Computed values

Formula, Symmetry, Case, Functional, Remark, Smallest elastic wave modulus under an average linear strain of 12% [GPa]
CoAl, Pm-3m, in hydrostatic tension, r²SCAN, "run without spin, though a magnetic state lies lower at the highest stress", 28.3